DFT results

Within MACE-MPA-0 (machine-learned potential), Ti₃GaO (No. 63) is found to have a bulk modulus B_0 of 164 GPa.